| formula | space group | system | method | remark | result |
|---|---|---|---|---|---|
| amorphous SiO₂ surface at a coverage of 4.1 F atoms per nm² | - | O atom (bonded to C and Hf, and to Si of the surface) of intact adsorbed Hf(OMe)4, adsorption density 0.69 nm⁻² | HSE06 ΔSCF on r2SCAN+rVV10 geometries | not checked against measurements; one small patch, and a learned potential made the glass; the surface is metastable, as it has a lower form; at best metastable, as a reacted form is lower | O 1s binding energy shift relative to O bonded to C and Hf in gas-phase Hf(OMe)4 2.18 eV |
| metallic rhodium | No. 225 | random substitution of rhodium by ruthenium, N_defects/N_sites = 5.8/100 | DFT (PBEsol) | - | N(EF) 1.2 states/(eV atom) |
| the aqueous cleavage of the Ge-O bond of Ge(GeH3)(OH)2-OGeH3 (a cluster model of germanium's native oxide) by HF with H3O⁺ | - | 3 further explicit waters, etchant at 1 mol/L, its parts already together, an alternative to the lowest path found, associative path | PBE0-D3(BJ)/SMD//B3LYP-D4 | this method missed its lab check | Gibbs free energy barrier at 25 °C (largest rise from the reactants or any preceding minimum) 25.4 kJ/mol |
| gaseous Ti(OMe)4 | - | name: tetramethoxotitanium | G0W0@ωB97X-D3(BJ)//ωB97X-D3(BJ) | not checked against measurements | binding energy of the occupied level numbered 1 from the HOMO, degenerate sets counted once 10.1 eV; binding energy of the occupied level numbered 2 from the HOMO, degenerate sets counted once 10.9 eV; binding energy of the occupied level numbered 3 from the HOMO, degenerate sets counted once 11.3 eV; binding energy of the occupied level numbered 4 from the HOMO, degenerate sets counted once 15.0 eV; binding energy of the occupied level numbered 5 from the HOMO, degenerate sets counted once 15.3 eV; binding energy of the occupied level numbered 6 from the HOMO, degenerate sets counted once 15.3 eV |
| Ir(111), with a quarter layer of O in fcc hollows (2×2) | - | Br atom (in Br3Ti; bonded to Ti, and to Ir of the surface; one of 2 alike) of reacted TiBr4 (split into Br3Ti (on Ir and O) and Br (on Ir)), coverage 0.98 per nm² | r2SCAN+rVV10 | other products may be lower | r(Br-Ti) 2.77 Å; Br–Ir bond length to the surface 2.51 Å; z coordinate relative to the highest non-hydrogen atom of the slab without adsorbate 1.3 Å |
| amorphous SiO2 between TiN(001) electrodes with 1.7 more O per nm² | - | Ti atom (bonded to 5 N at 2.05 to 2.19 Å and 1 O at 2.17 Å; bonded to the added O; 4.2 Å into the electrode from the electrode's outer plane) at O on N's site (4.2 Å into the electrode from the electrode's outer plane) in a stack | LAK ΔSCF on r2SCAN geometries | atoms' shifts narrowly missed their lab check; one small model of the interface | Ti 2p core-level shift relative to the same atom in the defect-free structure 0.02 eV |
| Lu2Ni2In | Cmmm | with the a axis shorter than b | RPBE + Boltzmann transport | the same calculation in r2SCAN missed its lab check | phonon-limited electrical resistivity along a at 295 K 11.2 μΩ·cm; electron-phonon resistivity at 295 K along [010] 31.8 μΩ·cm; c-axis phonon-limited resistivity at 295 K 13.2 μΩ·cm; direction-averaged phonon-limited resistivity at 295 K 15.3 μΩ·cm |
| outward diffusion of B at the W(100) surface | - | 1.2 B atoms/nm², from its most stable site up to 2.15 Å deep to that on the surface | BEEF-vdW on rescaled rev-vdW-DF2 geometries | not checked against measurements; a host atom moved far off its site; the saddle leads to a state with a displaced host atom | energy barrier for the entire pathway, neglecting zero-point vibrational energy 0.78 eV |
| amorphous In-Ga mixed oxide with a molar In-to-Ga ratio of 2:1 | - | In atom (bonded to 6 O; 3.48 Å from the defect) at an O vacancy holding one H (charge -1; as H on metal; the missing O was bonded to 2 In and 2 Ga; nearest metals In at 1.9 Å, Ga at 1.9 Å, Ga at 2.1 Å, In at 2.6 Å and Ga at 3.5 Å) | HSE06 on r2SCAN geometries | such values missed their lab check, which had only other elements; a learned potential made the glass; metals trap two of the electrons, and in HSE06 such forms are almost never as stable as charge +1 | ¹¹⁵In quadrupolar coupling constant C_Q -262 MHz |
| a shorted capacitor of polar (Pca21) Hf0.5Zr0.5O2 (001) between Ta-ended TaN(111) electrodes | - | 8 cation planes thick, ordered alloy, rock-salt TaN strained to fit the film, abrupt single-domain model, polarization counted from cubic fluorite, with 1/2 O added and 1/2 H added for each outermost cation at its top interface, at the bottom electrode | RPBE on r2SCAN+rVV10 geometries | the same calculation in r2SCAN+rVV10 missed its lab check; an electrode reconstructed; a band edge may be pinned at the Fermi level; includes any change in the interface's bonding | n-type Schottky barrier for P away from the electrode relative to P toward it -0.74 eV |
| amorphous In-Ga-Zn oxide (In:Ga:Zn = 3:2:1) | - | Ga atom (bonded to 5 O at 1.84 to 2.09 Å), defect-free, quenched sample 8 | HSE06 on r2SCAN geometries | such values missed their lab check; a learned potential made the glass; the sign means little, as η is near 1 | NQCC C_Q for Ga-71 17.7 MHz |
| amorphous In-Ga mixed oxide with a molar In-to-Ga ratio of 3:1 | - | O atom (bonded to 3 In and 1 Ga; 2.46 Å from the defect) at interstitial H (charge -1; as H on metal; nearest metals In at 1.7 Å, In at 2.0 Å, In at 3.0 Å, In at 3.3 Å and In at 3.4 Å) | HSE06 on r2SCAN geometries | such values missed their lab check; a learned potential made the glass; usually not the lowest form at this charge | ¹⁷O C_Q -2.25 MHz |